Calculated properties

At the rev-vdW-DF2 level, the surface reaction CH₃OH_ads → CH₃O_ads + H_ads on Ir(211) with 1.8 × 10¹⁴ cm⁻² of preadsorbed CH₂CHCH₂ (surface cell area 1.09 nm²) shows an O-H bond length in the transition state (breaking bond) of 1.36 Å, an absolute value of the transition-state imaginary frequency, frozen slab of 1101 cm⁻¹, a net Bader charge of the adsorbate at the transition state of -0.18 e and a zero-point energy correction to the forward activation energy of -0.19 eV.